CdCl2-type cobalt(II) chloride (space group R-3m, rhombohedral) was studied in r2SCAN+U+rVV10, with HSE06's ε∞ (remark: with the DFT code's ε∞), where its static dielectric constant equals 5.4.

rutile zinc difluoride (space group P42/mnm, tetragonal) was studied in HSE06+D3, where its static dielectric constant equals 7.5.